Relaxed structures from a DFT study of these cases:
- C on O's site with added F near the interface of amorphous SiO2 on amorphous InGaZnO4
- C on O's site near the interface of amorphous SiO2 on amorphous InGaZnO4

They can include metastable forms and reference structures, such as a clean host or a free molecule. Learned potentials proposed many of the starting structures, and made any amorphous part.

A periodic cell (CFGa20In20O149Si35Zn20, charge +1), relaxed in r2SCAN:
246
Lattice="11 0 0 0 11 0 0 0 26.3236" pbc="T T T"
O 7.598 9.921 0.248
Si 9.297 10.053 0.157
O 4.676 10.223 0.211
O 6.689 1.836 0.395
O 1.538 7.407 0.523
O 9.718 0.506 0.605
Zn 8.82 2.133 0.634
O 4.626 3.695 0.556
Zn 0.458 5.706 0.551
Ga 6.241 0.112 0.725
O 2.128 2.454 0.717
O 1.978 10.353 0.791
In 5.397 5.735 0.906
O 9.555 5.955 0.948
O 6.621 7.415 1.164
O 9.986 8.966 1.174
In 8.631 7.461 1.885
Ga 0.877 8.654 1.892
Zn 2.955 3.838 1.955
In 1.767 0.937 2.144
O 9.039 3.271 2.169
O 1.062 4.695 2.195
O 4.269 5.35 2.648
O 6.068 10.829 2.555
Zn 4.621 9.307 2.679
O 2.65 8.41 2.818
Ga 10.689 3.58 2.863
O 6.037 2.894 3.099
O 10.905 7.419 3.087
O 0.675 10.164 3.195
O 3.487 10.869 3.208
O 0.409 1.962 3.318
O 3.084 2.486 3.431
Zn 7.88 2.554 3.504
Zn 7.696 10.372 3.507
O 8.138 8.555 3.583
In 4.912 1.307 3.712
Zn 3.582 6.916 3.659
Ga 5.561 4.538 3.76
O 7.032 5.625 3.84
Zn 0.765 5.87 3.916
O 8.596 0.881 4.146
Ga 2.257 9.808 4.129
O 5.068 8.116 4.203
O 10.381 4.471 4.517
In 10.651 0.569 4.692
Zn 6.804 7.409 4.796
In 9.921 8.207 4.764
O 2.406 6.078 4.937
Ga 2.605 2.094 5.212
In 8.434 4.974 5.333
O 1.757 0.438 5.372
O 4.78 4.464 5.421
O 6.395 10.266 5.467
O 7.373 3.165 5.563
O 4.361 1.598 5.73
O 2.681 8.921 5.677
O 8.528 6.987 5.764
O 10.243 9.881 5.867
O 0.134 6.972 6.038
Zn 4.726 8.815 6.104
O 1.93 3.496 6.246
Ga 3.201 4.939 6.293
O 10.269 1.836 6.383
Zn 10.932 3.661 6.391
C 7.243 10.404 6.375
In 8.191 1.392 6.505
Ga 1.849 7.432 6.458
Ga 5.742 3.553 6.751
O 6.119 7.73 6.945
O 9.461 4.781 7.251
In 2.089 10.443 7.281
O 2.999 6.367 7.432
Ga 9.998 6.592 7.497
Ga 4.566 0.921 7.599
O 6.141 1.869 7.613
O 6.651 4.932 7.648
O 4.27 10.089 7.574
Ga 7.471 8.85 7.705
Zn 10.38 9.547 7.812
O 4.042 3.89 7.857
O 2.81 1.309 7.982
O 1.432 8.56 8.027
O 9.141 8.081 8.188
Ga 2.42 3.018 8.427
Zn 10.411 1.566 8.492
O 8.54 2.301 8.484
Zn 5.721 6.617 8.483
Ga 8.002 4.09 8.609
F 8.818 10.706 8.565
O 0.5 10.97 8.564
O 0.578 3.251 8.726
O 0.36 6.141 8.753
In 2.254 6.996 9.385
O 6.833 9.156 9.445
Ga 6.746 1.581 9.454
O 4.291 7.668 9.513
O 5.011 0.738 9.663
Ga 10.804 4.665 9.685
Zn 4.812 4.138 9.817
In 4.791 9.624 9.802
O 6.611 3.398 9.925
O 8.971 4.944 9.927
O 3.131 3.026 10.21
Zn 0.989 9.812 10.188
O 6.304 6.211 10.422
O 3.501 5.555 10.554
In 8.371 9.862 10.678
O 2.889 10.191 10.807
O 7.613 0.844 10.884
O 10.346 10.471 10.946
In 3.237 1.185 11.092
O 1.405 8.062 11.065
Ga 7.957 5.919 11.205
O 0.574 5.016 11.323
Ga 4.763 6.76 11.325
O 9.807 2.604 11.427
Zn 2.381 4.271 11.52
O 9.056 7.311 11.616
In 7.76 2.766 11.834
Ga 10.628 1.014 11.933
O 1.34 1.694 12.02
O 4.785 8.55 12.026
O 5.704 2.551 12.348
In 0.148 6.96 12.341
O 7.599 4.734 12.574
O 7.569 9.561 12.612
Zn 10.6 3.916 12.652
In 2.737 8.965 12.786
O 4.578 5.788 13.067
O 3.649 1.151 13.159
O 2.198 6.913 13.383
Zn 8.533 8.036 13.403
O 9.953 0.132 13.474
O 2.483 4.214 13.45
Ga 5.808 9.271 13.489
Zn 7.954 0.253 13.589
Si 5.17 1.596 13.582
O 5.991 0.187 13.688
O 10.253 5.559 13.658
O 10.412 8.453 13.678
O 1.385 10.202 13.756
In 5.984 4.308 13.918
Si 3.129 5.672 13.896
O 8.236 2.157 13.969
In 1.937 2.12 14.052
O 10.87 2.719 14.149
Si 10.854 9.931 14.169
O 6.783 7.896 14.364
O 4.133 9.254 14.506
O 5.193 2.608 14.813
Si 9.466 2.583 14.974
Si 9.774 5.503 15.208
O 9.087 4.069 15.517
O 6.352 5.458 15.504
O 3.434 5.671 15.48
O 8.705 6.702 15.48
Si 7.067 6.857 15.613
O 10.396 10.051 15.73
O 2.122 2.122 16.026
O 0.079 5.683 16.131
Si 4.075 9.747 16.077
O 9.702 1.57 16.206
O 5.407 10.627 16.299
O 2.767 10.605 16.452
O 7.916 10.759 16.539
Si 9.516 0.027 16.671
Si 3.624 5.15 17.013
O 6.646 7.551 17.008
O 4.44 3.779 17.064
O 4.181 8.513 17.104
Si 2.497 1.062 17.155
Si 6.532 0.206 17.284
O 6.351 1.812 17.41
O 2.131 4.985 17.643
Si 0.606 5.523 17.637
Si 5.003 2.563 17.94
O 4.495 6.155 17.942
Si 5.259 7.565 17.853
O 3.824 1.456 18.016
O 1.305 0.961 18.24
O 9.97 10.777 18.192
O 0.566 7.006 18.297
O 10.62 4.548 18.484
O 6.439 10.58 18.779
Si 10.953 0.727 19.062
O 10.085 2.075 19.291
O 5.721 8.104 19.319
O 5.388 3.129 19.417
O 2.595 8.093 19.643
Si 1.136 7.391 19.744
Si 10.36 3.585 19.755
Si 5.844 9.616 19.924
O 3.139 4.075 20.397
O 4.32 9.964 20.373
O 0.31 0.055 20.48
O 0.148 8.42 20.508
O 1.299 6.041 20.612
O 0.676 3.509 20.681
Si 4.713 3.877 20.657
O 9.132 4.13 20.693
O 5.301 5.373 20.897
Si 3.321 8.816 20.905
Si 1.782 4.584 21.082
Si 0.604 9.737 21.349
O 6.696 9.723 21.291
O 4.052 7.653 21.791
O 2.165 9.56 21.759
O 4.928 3.013 22.011
Si 5.022 6.401 22.109
Si 8.819 3.944 22.266
O 7.513 3.036 22.508
O 6.479 6.966 22.493
O 1.945 4.67 22.683
O 10.804 9.843 22.731
O 6.043 0.821 22.832
Si 6.719 10.352 22.799
O 8.908 8.033 22.9
Si 6.083 2.418 22.962
O 10.137 3.356 22.996
O 8.553 5.382 23.052
O 8.297 10.599 23.12
Si 7.872 6.862 23.256
O 4.385 5.536 23.362
Si 9.42 9.492 23.432
Si 2.934 4.997 23.895
O 6.046 9.411 23.918
O 5.759 2.846 24.498
Si 10.562 3.338 24.561
O 2.352 6.262 24.747
O 0.735 2.25 24.799
O 2.966 3.62 24.776
O 7.599 6.887 24.869
O 9.683 9.482 25.021
O 2.829 9.015 25.097
O 2.996 0.846 25.166
O 10.906 4.823 25.165
O 9.129 3.064 25.32
Si 2.24 2.3 25.418
In 8.707 5.174 25.598
In 6.187 8.38 25.644
Si 2.741 7.498 25.717
Si 3.102 10.397 25.935
Si 5.927 3.159 26.069
O 4.3 7.219 26.193
O 6.873 4.486 26.302

A periodic cell (CFGa20In20O149Si35Zn20, charge +1), relaxed in r2SCAN:
246
Lattice="11 0 0 0 11 0 0 0 26.3236" pbc="T T T"
O 6.845 4.57 0.05
Si 9.28 10.105 0.071
O 4.668 10.334 0.06
O 7.587 10.005 0.18
O 9.766 0.579 0.336
O 6.676 1.923 0.445
Zn 0.434 5.87 0.428
Zn 8.836 2.156 0.49
O 1.527 7.538 0.517
O 4.591 3.797 0.562
Ga 6.211 0.175 0.701
O 2.117 2.523 0.661
O 2.014 10.428 0.802
In 5.364 5.831 0.939
O 9.548 6.109 0.95
O 6.6 7.503 1.135
O 9.96 9.105 1.183
In 8.577 7.629 1.847
Zn 2.99 3.894 1.9
Ga 0.89 8.834 1.855
O 9.015 3.389 1.972
O 1.075 4.804 2.032
In 1.854 1.068 2.139
O 5.967 10.825 2.471
Ga 10.636 3.756 2.703
O 4.283 5.464 2.704
Zn 4.538 9.452 2.725
O 2.642 8.543 2.873
O 10.973 7.56 3.058
O 0.387 2.153 3.15
Zn 7.785 2.562 3.151
O 5.935 2.936 3.164
O 0.611 10.316 3.168
O 3.431 0.01 3.317
O 3.085 2.586 3.382
Zn 0.891 5.963 3.634
Zn 3.667 7.064 3.696
O 8.096 8.563 3.65
Ga 5.525 4.585 3.848
Zn 7.4 10.365 3.754
O 8.489 0.967 3.906
O 6.975 5.718 3.949
In 4.989 1.272 3.994
Ga 2.154 9.973 4.163
O 10.341 4.738 4.323
O 5.062 8.314 4.306
In 10.512 0.831 4.488
In 9.885 8.082 4.716
O 2.36 6.191 4.877
Zn 6.773 7.464 4.927
Ga 2.45 2.239 5.098
O 6.201 10.972 5.236
O 1.537 0.619 5.332
In 8.415 4.974 5.344
O 4.724 4.661 5.511
O 7.196 3.311 5.612
O 9.632 10.037 5.59
O 4.082 1.785 5.844
O 2.437 9.144 5.754
O 8.599 6.976 5.91
O 10.012 2.167 6.035
Zn 5.107 9.435 6
O 1.819 3.662 6.105
Zn 10.91 3.858 6.139
Ga 1.933 7.473 6.217
In 7.841 1.396 6.291
O 0.138 7.449 6.264
Ga 3.118 4.984 6.381
C 8.724 10.333 6.427
Ga 5.681 3.743 6.829
O 6.297 8.066 6.912
O 9.533 4.835 7.241
In 1.934 10.581 7.295
O 2.917 6.521 7.393
Ga 10.01 6.654 7.543
O 4.194 10.216 7.538
Ga 4.456 1.056 7.604
O 5.983 2.071 7.599
Ga 7.718 8.997 7.703
O 10.976 0.07 7.831
O 6.631 5.046 7.812
O 3.884 4.01 7.937
Zn 10.351 1.823 8.041
F 6.971 10.886 8.133
O 2.704 1.304 8.242
O 8.463 2.247 8.344
O 9.242 8.091 8.456
Zn 5.969 6.873 8.576
O 1.515 8.946 8.625
Zn 10.555 9.436 8.63
Ga 2.419 3.045 8.655
Ga 7.962 4.023 8.658
O 0.586 3.267 8.777
O 0.403 6.214 8.801
Ga 6.835 1.396 9.35
In 2.33 7.054 9.389
O 4.395 7.679 9.532
O 6.921 8.819 9.5
In 4.873 9.653 9.638
O 5.03 0.739 9.704
Ga 10.824 4.712 9.665
Zn 4.929 4.187 9.884
O 8.985 4.913 9.92
O 6.676 3.239 9.958
O 3.257 3.046 10.357
O 6.274 6.015 10.516
Zn 1.304 9.692 10.505
O 3.475 5.604 10.594
O 10.419 10.279 10.612
O 7.73 0.578 10.798
In 8.361 9.466 10.888
O 3.12 10.116 10.995
In 3.402 1.15 11.151
O 0.569 4.929 11.348
Ga 7.962 5.787 11.264
O 1.565 7.921 11.274
O 9.784 2.468 11.373
Ga 4.781 6.699 11.399
Zn 2.426 4.298 11.593
Ga 10.633 0.866 11.695
O 8.988 7.257 11.681
In 7.738 2.533 11.8
O 1.36 1.476 11.928
O 4.851 8.369 12.207
O 5.717 2.358 12.368
In 0.262 6.818 12.448
Zn 10.545 3.784 12.591
O 7.67 4.532 12.586
O 7.635 9.401 12.826
In 2.843 8.827 12.94
O 4.602 5.595 13.122
O 10.002 10.948 13.227
O 3.66 1.072 13.253
O 2.476 4.085 13.517
O 2.243 6.772 13.537
O 10.23 5.442 13.647
Zn 8.581 7.832 13.59
Ga 5.841 9.13 13.63
O 6.004 0.048 13.734
Zn 7.992 0.129 13.66
Si 5.197 1.466 13.656
O 10.47 8.329 13.691
O 1.429 10.109 13.795
In 1.887 1.946 14.016
O 8.271 2.006 13.982
In 6.063 4.182 13.951
Si 3.172 5.512 13.986
O 10.875 2.623 14.111
Si 10.876 9.844 14.096
O 6.776 7.754 14.519
O 4.16 9.142 14.638
O 5.314 2.491 14.869
Si 9.492 2.489 14.961
Si 9.81 5.382 15.212
O 9.101 3.964 15.513
O 8.75 6.594 15.505
O 6.428 5.283 15.582
O 3.504 5.559 15.56
O 10.315 10.019 15.618
Si 7.101 6.696 15.726
O 2.154 1.95 15.994
O 0.137 5.564 16.097
O 9.755 1.511 16.21
Si 4.103 9.657 16.194
O 5.387 10.618 16.342
O 7.909 10.739 16.515
O 2.76 10.447 16.591
Si 9.513 10.973 16.644
O 4.439 3.683 17.136
Si 3.647 5.064 17.097
Si 2.501 0.957 17.187
O 6.738 7.343 17.156
O 4.318 8.435 17.211
Si 6.542 0.16 17.31
O 6.365 1.754 17.51
Si 0.617 5.467 17.629
O 2.139 4.93 17.698
Si 4.994 2.474 18.022
O 4.516 6.061 18.04
Si 5.337 7.442 17.972
O 3.821 1.362 18.056
O 0.544 6.973 18.236
O 9.991 10.707 18.151
O 1.298 0.931 18.265
O 10.596 4.513 18.453
O 6.491 10.46 18.767
Si 10.925 0.694 19.045
O 10.055 2.044 19.248
O 5.784 8.012 19.431
O 5.343 3.041 19.506
O 2.556 8.096 19.575
Si 10.317 3.555 19.725
Si 1.105 7.38 19.685
Si 5.868 9.562 19.948
O 4.327 9.921 20.321
O 3.091 4.037 20.441
O 0.228 0.04 20.481
O 1.273 6.03 20.548
O 0.118 8.405 20.456
O 9.064 4.1 20.623
O 0.622 3.507 20.672
Si 4.662 3.838 20.714
Si 3.284 8.807 20.843
O 5.261 5.336 20.909
Si 1.727 4.585 21.08
Si 0.565 9.714 21.318
O 6.702 9.786 21.303
O 3.971 7.629 21.737
O 2.138 9.572 21.688
O 4.862 3.012 22.091
Si 4.968 6.408 22.081
Si 8.755 3.978 22.205
O 6.407 7.012 22.448
O 7.466 3.054 22.479
O 1.869 4.748 22.68
O 10.79 9.791 22.717
O 8.842 8.047 22.83
Si 6.719 10.389 22.817
O 6.039 0.852 22.91
O 10.097 3.435 22.927
O 8.474 5.422 22.941
Si 6.059 2.45 23.009
Si 7.803 6.882 23.201
O 8.3 10.618 23.15
O 4.33 5.582 23.354
Si 9.395 9.465 23.41
Si 2.879 5.059 23.884
O 6.023 9.405 23.872
O 5.773 2.919 24.541
Si 10.5 3.462 24.493
O 2.937 3.676 24.743
O 0.668 2.38 24.765
O 2.312 6.316 24.769
O 7.541 6.907 24.819
O 9.652 9.374 24.998
O 2.89 0.903 25.088
O 10.823 4.954 25.098
O 2.785 9.086 25.053
O 9.056 3.193 25.233
Si 2.178 2.368 25.369
In 8.657 5.27 25.643
In 6.153 8.45 25.622
Si 2.721 7.584 25.7
Si 3.078 10.475 25.875
Si 5.911 3.243 26.112
O 4.272 7.3 26.185

A periodic cell (CFGa20In20O149Si35Zn20, charge +1), relaxed in r2SCAN:
246
Lattice="11 0 0 0 11 0 0 0 26.3236" pbc="T T T"
Si 9.366 10.039 0.105
O 7.673 9.949 0.24
O 4.801 10.291 0.192
O 9.863 0.503 0.391
O 6.825 1.873 0.459
Zn 8.975 2.105 0.471
O 1.57 7.483 0.516
O 4.734 3.682 0.608
Zn 0.487 5.786 0.578
Ga 6.353 0.146 0.802
O 2.217 2.526 0.775
In 5.438 5.767 0.884
O 2.148 10.452 0.856
O 9.58 6.047 0.969
O 6.645 7.466 1.179
O 10.04 9.027 1.205
In 8.649 7.556 1.915
Ga 0.921 8.696 1.917
O 9.173 3.254 2.018
Zn 3.017 3.874 2.02
In 2.005 1 2.236
O 1.106 4.748 2.21
O 4.306 5.366 2.631
O 6.162 10.832 2.609
Zn 4.731 9.323 2.705
Ga 10.764 3.582 2.833
O 2.721 8.437 2.801
Zn 7.939 2.413 3.139
O 10.925 7.491 3.113
O 0.792 10.22 3.194
O 0.527 1.995 3.302
O 6.104 2.814 3.255
O 3.64 10.873 3.368
O 3.251 2.497 3.538
Ga 5.561 4.501 3.737
Zn 3.627 6.936 3.671
O 8.134 8.546 3.683
O 7.035 5.578 3.854
Zn 0.727 5.907 3.916
Zn 7.581 10.339 3.873
O 8.669 0.91 4.102
In 5.11 1.193 4.065
Ga 2.341 9.785 4.133
O 5.107 8.129 4.234
O 10.358 4.448 4.482
In 10.769 0.575 4.634
In 9.914 8.211 4.814
O 2.377 6.143 4.901
Zn 6.8 7.353 4.9
Ga 2.694 2.167 5.295
In 8.395 4.857 5.308
O 1.879 0.507 5.394
O 4.744 4.653 5.386
O 6.177 10.582 5.485
O 2.653 8.927 5.701
O 7.228 3.127 5.826
O 8.562 6.872 5.772
O 10.372 9.907 5.859
O 4.489 1.904 6.024
O 0.11 6.943 6.04
Zn 4.756 8.965 6.091
Ga 3.139 5.029 6.236
O 10.403 1.866 6.328
O 1.944 3.561 6.271
In 8.377 1.404 6.352
Zn 10.957 3.724 6.383
Ga 1.789 7.481 6.49
C 7.024 10.761 6.603
Ga 5.595 3.647 6.7
O 6.139 7.823 6.916
O 9.415 4.723 7.237
In 1.998 10.464 7.279
Ga 9.852 6.596 7.429
O 2.892 6.358 7.45
O 6.351 0.726 7.621
O 6.574 4.956 7.683
Ga 7.388 9.056 7.715
O 4.096 10.031 7.655
Ga 4.502 0.84 7.781
Zn 10.326 9.559 7.837
O 4.069 3.905 7.896
O 2.743 1.329 8.036
O 9.039 8.14 8.092
O 1.355 8.582 8.061
O 8.546 2.212 8.411
Ga 2.421 3.063 8.448
Zn 10.446 1.628 8.49
Ga 7.926 3.992 8.543
Zn 5.717 6.668 8.456
O 0.43 10.992 8.585
O 0.569 3.31 8.709
O 0.211 6.21 8.749
F 8.725 10.628 8.68
Ga 6.922 1.262 9.382
In 2.18 6.973 9.391
O 4.254 7.622 9.503
O 6.758 9.083 9.498
Ga 10.713 4.703 9.638
O 4.955 0.735 9.719
O 6.567 3.124 9.734
Zn 4.843 4.094 9.846
O 8.865 4.869 9.891
In 4.721 9.582 9.852
O 3.111 3.033 10.227
Zn 0.961 9.769 10.178
O 6.18 6.022 10.415
O 3.379 5.548 10.56
In 8.363 9.618 10.763
O 2.834 10.158 10.832
O 7.619 0.673 10.953
O 10.314 10.338 10.974
In 3.175 1.169 11.076
O 1.358 8.02 11.078
Ga 7.876 5.859 11.168
O 0.47 4.992 11.299
Ga 4.673 6.705 11.311
O 9.729 2.524 11.372
Zn 2.288 4.251 11.514
O 8.93 7.302 11.581
In 7.673 2.673 11.754
Ga 10.555 0.936 11.889
O 1.26 1.646 11.982
O 4.732 8.492 12.025
O 5.635 2.53 12.31
In 0.106 6.921 12.343
O 7.564 4.646 12.52
Zn 10.481 3.866 12.592
O 7.526 9.469 12.696
In 2.684 8.928 12.793
O 3.574 1.141 13.143
O 4.528 5.725 13.056
O 2.408 4.181 13.445
O 2.153 6.872 13.39
O 9.894 0.095 13.459
Zn 7.887 0.221 13.546
Si 5.103 1.564 13.548
Zn 8.471 7.931 13.478
Ga 5.752 9.214 13.498
O 5.914 0.149 13.622
O 10.184 5.524 13.635
O 10.35 8.409 13.66
O 1.325 10.16 13.752
O 8.169 2.124 13.938
In 5.958 4.254 13.894
Si 3.083 5.624 13.89
In 1.854 2.087 14.025
O 10.799 2.701 14.106
Si 10.792 9.892 14.151
O 6.667 7.798 14.377
O 4.079 9.224 14.504
O 5.155 2.562 14.788
Si 9.402 2.547 14.939
Si 9.726 5.462 15.193
O 8.644 6.665 15.438
O 9.035 4.032 15.5
O 6.325 5.36 15.515
O 3.404 5.633 15.472
Si 6.997 6.779 15.621
O 10.346 10.007 15.715
O 2.083 2.086 15.998
O 0.02 5.664 16.125
Si 4.041 9.723 16.073
O 9.665 1.54 16.17
O 5.373 10.61 16.27
O 2.732 10.574 16.456
O 7.879 10.733 16.507
Si 9.476 0.003 16.647
Si 3.588 5.117 17.007
O 6.612 7.465 17.027
Si 2.462 1.041 17.14
O 4.42 3.756 17.069
O 4.172 8.494 17.101
Si 6.501 0.184 17.256
O 6.321 1.787 17.395
O 2.09 4.931 17.618
Si 0.576 5.497 17.625
Si 4.976 2.535 17.94
O 4.431 6.136 17.949
Si 5.223 7.532 17.866
O 3.79 1.436 18.002
O 1.271 0.945 18.227
O 9.928 10.774 18.172
O 0.576 6.979 18.289
O 10.588 4.536 18.482
O 6.428 10.55 18.747
Si 10.92 0.709 19.049
O 10.073 2.066 19.304
O 5.699 8.088 19.322
O 5.376 3.088 19.421
O 2.602 8.109 19.616
Si 1.162 7.368 19.73
Si 10.355 3.577 19.76
Si 5.847 9.606 19.913
O 4.33 9.976 20.365
O 0.274 0.016 20.458
O 3.15 3.984 20.461
O 0.163 8.376 20.509
O 1.376 6.022 20.593
O 0.679 3.512 20.674
Si 4.736 3.848 20.674
O 9.138 4.13 20.707
O 5.274 5.371 20.855
Si 3.325 8.826 20.883
Si 1.801 4.561 21.104
Si 0.601 9.711 21.333
O 6.717 9.736 21.268
O 2.167 9.567 21.734
O 4.057 7.663 21.764
O 5.033 3.033 22.042
Si 5.028 6.409 22.068
Si 8.87 3.945 22.288
O 6.497 6.952 22.428
O 7.617 2.973 22.554
O 1.952 4.681 22.71
O 10.816 9.812 22.725
O 8.92 7.995 22.847
Si 6.741 10.335 22.789
O 6.082 0.81 22.855
Si 6.164 2.404 22.996
O 10.245 3.441 22.981
O 8.545 5.369 23.072
O 8.318 10.555 23.142
Si 7.862 6.853 23.234
O 4.405 5.563 23.337
Si 9.437 9.433 23.418
Si 2.954 5.07 23.9
O 6.051 9.37 23.875
O 5.854 2.827 24.541
Si 10.652 3.446 24.549
O 2.388 6.374 24.705
O 0.817 2.363 24.845
O 3.028 3.735 24.843
O 7.583 6.911 24.846
O 9.698 9.34 25.008
O 2.898 9.108 25.127
O 3.083 0.945 25.198
O 10.964 4.929 25.175
O 9.194 3.166 25.255
Si 2.322 2.392 25.472
In 8.757 5.255 25.608
Si 2.781 7.58 25.714
In 6.215 8.439 25.651
Si 3.214 10.488 25.957
Si 6.03 3.172 26.105
O 4.331 7.261 26.198
O 6.943 4.526 26.319

A periodic cell (CFGa20In20O149Si35Zn20, charge +2, net moment 1 μB), relaxed in r2SCAN:
246
Lattice="11 0 0 0 11 0 0 0 26.3236" pbc="T T T"
O 7.468 9.788 0.12
Si 9.136 10.007 0.241
O 4.616 10.149 0.212
O 6.611 1.781 0.347
O 4.596 3.681 0.548
O 1.517 7.361 0.512
Zn 0.422 5.676 0.57
Ga 6.18 0.052 0.664
Zn 8.698 2.106 0.724
O 2.137 2.417 0.72
O 1.924 10.326 0.786
In 5.38 5.699 0.882
O 9.513 5.873 0.979
O 9.932 8.842 1.046
O 9.136 0.302 1.234
O 6.512 7.418 1.212
In 8.554 7.389 1.855
Ga 0.921 8.631 1.869
Zn 2.958 3.816 1.95
In 1.856 0.918 2.178
O 9.034 3.234 2.233
O 1.069 4.668 2.199
O 6.172 10.817 2.51
O 4.275 5.322 2.647
Zn 4.761 9.274 2.689
O 2.703 8.387 2.785
Ga 10.698 3.56 2.875
Zn 8.127 10.576 2.957
O 6.086 2.886 3.112
O 10.955 7.419 3.063
O 0.718 10.141 3.181
O 3.575 10.82 3.192
O 0.422 1.931 3.286
O 3.125 2.442 3.42
O 8.216 8.7 3.445
Zn 7.919 2.573 3.626
Zn 3.593 6.891 3.632
In 4.986 1.272 3.685
Ga 5.599 4.541 3.736
O 7.083 5.626 3.759
Zn 0.777 5.862 3.897
Ga 2.318 9.765 4.095
O 5.083 8.088 4.244
O 8.611 0.869 4.307
O 10.39 4.473 4.523
Zn 6.869 7.494 4.572
In 10.73 0.579 4.715
In 9.943 8.248 4.7
O 2.414 6.074 4.933
Ga 2.689 2.097 5.226
O 1.843 0.438 5.344
In 8.443 5.058 5.34
O 4.836 4.495 5.41
O 6.247 10.334 5.387
O 7.433 3.197 5.584
O 8.462 7.1 5.641
O 4.457 1.645 5.726
O 2.699 8.896 5.666
O 10.387 9.865 5.846
O 0.115 6.971 6.026
O 1.977 3.505 6.24
Zn 4.671 8.674 6.179
C 7.118 10.372 6.188
Ga 3.251 4.952 6.278
O 10.332 1.841 6.401
Zn 10.958 3.686 6.37
Ga 1.842 7.414 6.435
In 8.26 1.414 6.529
Ga 5.775 3.528 6.729
O 6.153 7.787 7.056
O 9.481 4.834 7.232
In 2.114 10.438 7.259
O 3.051 6.394 7.408
Ga 10.089 6.597 7.548
Ga 4.607 0.911 7.601
O 6.247 1.792 7.573
O 6.676 4.922 7.642
O 4.284 10.079 7.569
Ga 7.524 8.838 7.749
O 4.099 3.876 7.844
Zn 10.431 9.559 7.785
O 2.841 1.319 7.929
O 1.444 8.551 8.008
O 9.189 8.094 8.161
F 8.749 10.743 8.186
Ga 2.456 3.025 8.399
Zn 10.48 1.593 8.5
O 8.61 2.323 8.486
Zn 5.753 6.584 8.513
Ga 8.027 4.098 8.618
O 0.53 10.975 8.559
O 0.614 3.271 8.716
O 0.424 6.128 8.774
Ga 6.792 1.55 9.445
In 2.301 7.017 9.381
O 4.328 7.682 9.525
O 6.901 9.255 9.452
O 5.029 0.755 9.63
Ga 10.833 4.656 9.708
Zn 4.84 4.116 9.827
In 4.815 9.639 9.807
O 6.643 3.374 9.905
O 9.001 4.993 9.909
O 3.142 3.033 10.193
Zn 0.998 9.822 10.189
O 6.328 6.218 10.437
O 3.534 5.557 10.542
In 8.38 9.79 10.827
O 2.906 10.2 10.795
O 7.659 0.809 10.862
O 10.325 10.505 10.872
In 3.223 1.197 11.085
O 1.412 8.077 11.054
Ga 7.98 5.923 11.221
O 0.588 5.027 11.34
Ga 4.782 6.766 11.343
O 9.806 2.633 11.415
Zn 2.403 4.285 11.515
O 9.03 7.365 11.63
In 7.761 2.732 11.847
Ga 10.611 1.029 11.908
O 1.326 1.7 12.002
O 4.804 8.566 12.028
O 5.702 2.539 12.32
In 0.166 6.98 12.347
O 7.615 4.719 12.567
Zn 10.602 3.931 12.661
O 7.595 9.556 12.741
In 2.745 8.983 12.79
O 3.636 1.161 13.144
O 4.586 5.788 13.068
O 9.945 0.134 13.437
O 2.486 4.219 13.444
O 2.211 6.921 13.364
Zn 8.538 7.991 13.502
Ga 5.794 9.27 13.525
Si 5.158 1.6 13.565
O 5.974 0.192 13.682
Zn 7.945 0.251 13.733
O 10.252 5.586 13.657
O 10.427 8.466 13.678
O 1.384 10.229 13.742
In 5.995 4.309 13.917
Si 3.132 5.676 13.894
In 1.926 2.117 14.049
O 8.232 2.165 13.988
O 10.864 2.732 14.148
Si 10.854 9.953 14.158
O 6.709 7.848 14.37
O 4.108 9.263 14.511
O 5.187 2.616 14.791
Si 9.466 2.607 14.985
Si 9.767 5.528 15.207
O 8.677 6.729 15.432
O 9.084 4.094 15.514
O 6.362 5.414 15.534
O 3.425 5.687 15.477
Si 7.029 6.837 15.624
O 10.378 10.082 15.712
O 2.107 2.115 16.022
Si 4.053 9.748 16.088
O 9.701 1.595 16.216
O 0.045 5.729 16.153
O 5.392 10.625 16.287
O 2.747 10.605 16.474
O 7.901 10.793 16.502
Si 9.505 0.051 16.671
O 4.402 3.776 17.044
Si 3.596 5.154 17.011
O 6.63 7.531 17.02
O 4.168 8.508 17.104
Si 2.475 1.069 17.167
Si 6.511 0.215 17.273
O 6.324 1.818 17.402
O 2.1 4.999 17.632
Si 0.578 5.54 17.657
Si 4.979 2.577 17.936
O 4.473 6.147 17.947
Si 5.238 7.557 17.861
O 3.802 1.466 18.027
O 1.274 0.978 18.244
O 9.944 10.789 18.191
O 0.538 7.013 18.336
O 10.601 4.548 18.496
O 6.423 10.572 18.76
Si 10.927 0.734 19.074
O 10.052 2.079 19.314
O 5.698 8.101 19.322
O 5.383 3.174 19.396
O 2.573 8.067 19.692
Si 10.35 3.587 19.773
Si 1.103 7.387 19.789
Si 5.816 9.618 19.911
O 3.14 4.148 20.349
O 4.291 9.966 20.36
O 0.291 0.052 20.485
Si 4.707 3.926 20.634
O 0.122 8.421 20.556
O 0.684 3.486 20.674
O 9.148 4.156 20.736
O 1.236 6.033 20.656
O 5.32 5.407 20.916
Si 3.308 8.819 20.93
Si 1.775 4.579 21.071
O 6.668 9.722 21.276
Si 0.585 9.749 21.376
O 4.074 7.681 21.826
O 2.149 9.566 21.782
O 4.89 3.044 21.983
Si 5.043 6.423 22.137
Si 8.808 3.973 22.301
O 7.469 3.109 22.53
O 6.508 6.98 22.543
O 1.965 4.612 22.668
O 6.005 0.849 22.78
O 10.786 9.883 22.759
Si 6.67 10.372 22.773
Si 6.041 2.443 22.933
O 10.085 3.318 23.05
O 8.596 5.42 23.115
O 8.245 10.651 23.078
O 8.912 8.109 23.201
O 4.383 5.547 23.379
Si 7.876 6.887 23.361
Si 9.409 9.643 23.514
Si 2.934 4.965 23.883
O 5.993 9.443 23.9
O 5.699 2.848 24.473
Si 10.539 3.252 24.603
O 2.294 6.215 24.72
O 0.732 2.185 24.816
O 2.952 3.59 24.775
O 7.516 6.818 24.958
O 2.775 8.972 25.084
O 9.723 9.999 25.076
O 2.988 0.804 25.17
O 10.856 4.743 25.21
Si 2.243 2.264 25.419
O 9.142 2.913 25.401
In 8.691 5.088 25.609
In 6.059 8.326 25.593
Si 2.697 7.448 25.683
Si 3.053 10.349 25.926
Si 5.878 3.123 26.044
O 4.259 7.153 26.136
O 6.864 4.413 26.316
